AlAs3GaIn (space group #44), (010)-oriented surface, 8.3 Å film / RPBE / ionization potential: 4.94 eV
ordered Hf0.5Zr0.5S2 (space group #12), nanosheet, 1 layer / rev-vdW-DF2 / ionization potential: 6.60 eV
ZrO2 (space group P42/nmc), (100) surface, 9.0 Å film / PW91 / ionization potential: 5.05 eV
CuPt-ordered GaP0.5As0.5, (11-20)-oriented surface, 4.0 Å film / DFT (PBE) / ionization potential: 5.42 eV